DFT results

* gas-phase dissociative electron attachment e⁻ + SnMe3(NHMe) → SnMe2(NHMe)⁻ + CH3: PBE0-D3(BJ)//ωB97X-D3(BJ) (remark: not checked against measurements) thermochemical threshold energy at 0 K 1.20 eV
* reaction of [In(H<sub>2</sub>O)<sub>6</sub>]³⁺ with C<sub>3</sub>H<sub>6</sub>NO<sub>2</sub>⁻ in water to give [In(C<sub>3</sub>H<sub>7</sub>NO<sub>2</sub>)(OH)(H<sub>2</sub>O)<sub>4</sub>]²⁺ and H<sub>2</sub>O, ligand, in any protonation state: β-alaninate: ωB97M-V/C-PCM//B3LYP-D4 with no outer waters (remark: the same calculation in ωB97M-V/SMD missed its lab check) log10 of the binding constant at 25 °C 31.9
* gas-phase reaction CH3N(CH3)CH2CHCH2 → N(CH3)2 + CH2CHCH2: RPBE//PBE0-D3(BJ) (remark: not checked against measurements) reaction enthalpy at 298 K 203.2 kJ/mol
* the gas-phase abstraction MoF6 + CH3 → MoF5 + CH3F: transition-state theory with Eckart tunneling on PW6B95-D3(BJ)//ωB97X-D3(BJ) (remark: not checked against measurements) log10 of the rate constant in cm³ molecule⁻¹ s⁻¹ (100 °C, high-pressure limit) -11.4, log10 of the rate constant in cm³ molecule⁻¹ s⁻¹ (200 °C, high-pressure limit) -11.4, log10 of the rate constant in cm³ molecule⁻¹ s⁻¹ (300 °C, high-pressure limit) -11.4, log10 of the rate constant in cm³ molecule⁻¹ s⁻¹ (400 °C, high-pressure limit) -11.3
* the reaction cyclo[C(CH2CH3)(O)CCHCHCHCH]* + O* → cyclo[C(CH2CH3)(O)CCCHCHCH]* + OH* on Mo(321): rev-vdW-DF2 C-H distance in the transition state (breaking bond) 1.50 Å, H-O distance in the transition state (forming bond) 1.29 Å, magnitude of the transition state's imaginary frequency (rigid slab) 1514 cm-1, net Bader charge on the adsorbate in the transition state -3.00 e, zero-point correction to the forward barrier -0.19 eV
* amorphous HfO<sub>2</sub> with 6.7 OH/nm², reaction O-H* + HfCp2Me2 → O-Hf(C5H5)Me2* + CpH (HfCp2Me2 = bis(cyclopentadienyl)dimethylhafnium) at a full inhibitor layer of aniline (bound by aniline + OH* → C6H6N* + H2O; 4.2 per nm²), less one molecule per cell,, A = 1.19 nm² per cell: optB88-vdW//r2SCAN+rVV10 (remark: not checked against measurements; a surface atom is drawn up, over an unknown barrier; an unconfirmed saddle; one patch of a glass that a learned potential made) transition-state energy (relative to the separated reactants) 1.51 eV, activation barrier (from the adsorbed state) 2.47 eV, shift of the transition-state energy by the inhibitor (inhibited less uninhibited surface, each at its best site) 1.60 eV
* amorphous In-Ga-Zn oxide (In:Ga:Zn = 5:1:6), O atom (bonded to 2 In and 2 Zn; 2.09 Å from the defect) at an O vacancy holding one H (charge -1; as H on metal; the missing O was bonded to 2 In and 2 Zn; nearest metals Zn at 1.8 Å, In at 2.0 Å, Zn at 2.3 Å, In at 2.7 Å and In at 3.7 Å): HSE06 on r2SCAN geometries (remark: such values missed their lab check; a learned potential made the glass; it may ionize in a larger cell; metals trap two of the electrons, and in HSE06 such forms are almost never as stable as charge +1) quadrupole coupling C_Q of ¹⁷O 2.79 MHz
* monoclinic ZrO<sub>2</sub>(-111), hydroxylated (4.5 bridging OH per nm²), reaction O-H* + HfCl4 → O-HfCl3* + HCl at a full inhibitor layer of (dimethylamino)trimethylsilane (bound by SiMe3(NMe2) + H* → SiC3H9* + C2H7N; 3.0 per nm²), less one molecule per cell,, A = 1.33 nm² per cell: r2SCAN+rVV10 Bader charge of the reacting H atom at the transition state 0.44 e, Bader charge of the reacting Hf atom at the transition state 2.58 e, Bader charge of the reacting Cl atom at the transition state -0.52 e